near-interface O_i at the GaN(1-100)/SiO2 interface, 0.5 Å into the amorphous SiO2 from interface 1, bonded to 2 Si at charge 0, bonded to 2 Si at charge -2 by TASK (remark: one site in one model; shallow levels aren't counted; the defect moves or rebonds away from this site) → equilibrium charge state with E_F = E_VBM of GaN 0.00 e, equilibrium charge state with E_F at the conduction band edge of GaN -2 e